r2SCAN+rVV10 gives a surface Rh atom (bonded to 9 Rh, and to Cl of the adsorbate; level with the adsorbate-free surface's top heavy atom; one of 3 alike) beside adsorbed atomic Cl on bare Rh(111) (coverage 1.01 per nm²) a shortest Rh-Rh bond distance of 2.62 Å, a maximum bond distance r_max(Rh–Rh) of 2.77 Å and a distance from surface Rh to the bonded Cl atom of the adsorbate of 2.41 Å.